{"compound": "NaTlCu₁₂Al₁₆Th₂O₄₈", "space_group": "Cmmm", "method": "r2SCAN", "formation energy [eV/atom]": -2.2}